Calculated properties

PBEsol on r2SCAN geometries run on tungsten monocarbide (P-6m2, hexagonal), Zr impurity, rich limits set by the pure elements or spontaneous vacancies, ignoring other compounds (remark: the same calculation in r2SCAN missed its lab check; may not be converged with the cell's size; this route is in doubt) finished: activation energy for W-vacancy-mediated diffusion at equilibrium under W-rich conditions, referenced to the most stable site = 10.10 eV, Q (V_W mechanism, equilibrium, C-rich, from the most stable site) = 9.60 eV